Task: estimate the DFT-r2SCAN result for Li6SnZr (space group Amm2).
Answer: computed band gap 0.00 eV

Q: What does DFT-HSE06 give for MnO3Pb2 (space group Immm) (remark: not the ground state)?
A: The computed band gap is 0.00 eV.